| Compound | Symmetry | Method | Remark | Highest Γ-point phonon frequency [cm⁻¹] |
|---|---|---|---|---|
| Cr6CoNi | P-6m2 | PET-OMat-S (machine-learned potential) | without LO-TO splitting | 323 |